Calculations on a t-HfO2 (100) slab in vacuum (P42/nmc, 3 cation layers) (pristine surface, indexed using lattice parameters 3.6, 3.6 and 5.2 Å) with r²SCAN+rVV10 (remark: not checked against measurements) yield an energy of the parent bulk crystal relative to the bulk monoclinic (P21/c) phase of 127.8 meV per cation.
Calculations on a freestanding ZrO2 membrane with (101) faces and 5 cation layers, derived from the centrosymmetric Pbcn polymorph (pristine surface, indexed using lattice parameters 5.0, 5.6 and 5.2 Å) with PBEsol on r²SCAN+rVV10 geometries (remark: not checked against measurements) yield an energy of the parent bulk crystal relative to the bulk monoclinic (P21/c) phase of 159.5 meV per cation.